## monoclinic HfO2 (P21/c), Si on Hf's site next to interstitial H, charge 0, spin 1/2, about C1 symmetry, nucleus: O with 1 Si at 1.64 Å and 2 Hf at 2.11 to 2.21 Å, 1.64 Å from the atom with the most spin
DFT-HSE06 results
remark: this charge is never the stable one
¹⁷O Fermi contact term: -44.2 MHz
anisotropic ¹⁷O hyperfine coupling constant b (A∥ = a + 2b): -8.55 MHz
nuclear quadrupole coupling constant of ¹⁷O: -3.21 MHz
η_EFG: 0.65
local spin population from Voronoi analysis: 0.049 electrons
net s-electron spin within the atom's projector augmented-wave sphere: 0.005 electrons

## densified a-SiO₂, over 5 cells of 120 atoms
PBE0-D3(BJ) on r2SCAN+rVV10 geometries results
remark: the glass is a bond-switching model
computed median separation of the highest occupied and lowest unoccupied states at Γ, including tail states: 8.20 eV

## dissociation of adsorbed CH₃CHNHCH₃ into adsorbed CH₃CNHCH₃ and H on Ir(111)
RPBE//rev-vdW-DF2 results
ETS − EIS, with the adsorbed reactant as initial state: 0.58 eV

## bare (0001) face of ruthenium, reaction Ru(tmm)(CO)3 → Ru(tmm)(CO)2* + CO* (Ru(tmm)(CO)3 = tricarbonyl(trimethylenemethane)ruthenium) at a full inhibitor layer of N,N-dimethylaniline (bound by PhNMe2 → C8H10N* + ½ H2; 1.9 per nm²), 1.57 nm² cell, gas at 10 Pa
transition-state theory on rev-vdW-DF2//r2SCAN+rVV10 results
remark: not checked against measurements; from a constrained structure, not a true saddle; the inhibitors move aside, over an unknown barrier; the top may be a constrained point on the way into the layer; with estimated vibrations
Arrhenius Ea of the reaction from the adsorbed state at 250 °C: 1.34 eV
common logarithm of the forward reaction rate coefficient (per second, from the adsorbed state) at 250 °C: -0.5
log10 kr (reverse reaction, kr in s⁻¹) at 250 °C: -4.3
log10 of the reactive uptake coefficient at 250 °C: -14.6